{"formula": "In₃SrGe", "sg": "I4mm, no. 107", "case": "compare: mixture", "xc": "PBEsol against the same mixture", "PBEsol energy relative to the mixture of competing phases [meV/atom]": 46}
{"formula": "AlNa₂Si", "sg": "P4/nmm, no. 129", "xc": "DFT-r2SCAN", "magnetic moment [μ_B/atom]": 0.00}
{"formula": "Ti₂NdLiO₆", "sg": "Pmc2₁, no. 26", "xc": "PBEsol, of the electrons alone, at long wavelengths", "refractive index n": 2.388, "birefringence Δn": 0.094}
{"formula": "OsSrB₄", "sg": "Cmmm, no. 65", "xc": "DFT-r2SCAN", "ΔH_f [eV/atom]": -0.24}
{"formula": "LiBO₂", "sg": "I4̄2d, no. 122", "case": "gap: G0W0", "xc": "the Bethe-Salpeter equation (on r2SCAN's bands)", "BSE-calculated electron–hole binding energy of the lowest-lying spin-singlet exciton [eV]": 0.669, "E(first bright exciton) − E(S_1) [meV]": 568, "exciton singlet–triplet splitting [meV]": 73.1}
{"formula": "PbHg₂Y", "sg": "P4/mmm, no. 123", "xc": "DFT-r2SCAN", "magnetic moment [μ_B/atom]": 0.00}
{"formula": "Rb2PbCr2O8", "sg": "R-3m", "xc": "DFT-HSE06", "calculated E_gap [eV]": 3.62}
{"formula": "In₄CdNiLu", "sg": "P4/mmm, no. 123", "xc": "phonons alone in r2SCAN, at 300 K", "r2SCAN electron mean free path at 300 K [nm]": 14.8}
{"formula": "La₄O₂N₂Se", "sg": "R3m, no. 160", "xc": "DFT-r2SCAN", "maximum thickness-shear electromechanical coupling coefficient k² [%]": 54.7}
{"formula": "Mn₂SrN₂", "sg": "P3̄m1, no. 164", "xc": "DFT-r2SCAN", "average electron effective mass [m₀]": 1.09}
{"formula": "AlGa₃S₄", "sg": "P2₁/m, no. 11", "xc": "DFT-r2SCAN", "largest principal effective mass of holes [m₀]": 4.08, "splitting between the top two valence bands at the VBM [eV]": 1.03, "minimum CB to CB+1 separation ΔE_min around the CBM [eV]": 0.00, "closest approach in energy of the top valence band to the next lower band around the VBM [eV]": 0.61}
{"formula": "Al₄C₃", "sg": "Fd3̄m, no. 227", "xc": "DFT-HSE06", "magnetic moment [μ_B/atom]": 0.00}
{"formula": "KNO₂", "sg": "Cm, no. 8", "xc": "DFT-r2SCAN", "remark": "without LO-TO splitting", "highest-frequency Γ mode without LO–TO splitting [1/cm]": 1355}
{"formula": "Ta₂Cd₂O₆Se", "sg": "Fd3̄m, no. 227", "xc": "DFT-HSE06", "calculated E_gap [eV]": 4.66}
{"formula": "Zn₃LuK₂Ge₃", "sg": "P3m1, no. 156", "xc": "DFT-PBEsol", "ΔH_f [eV/atom]": -0.25}
{"formula": "CaGe₃Te₄", "sg": "Pm3̄m, no. 221", "xc": "r2SCAN+rVV10, averaged at 300 K", "mean hole effective mass m_h* [m₀]": 0.07}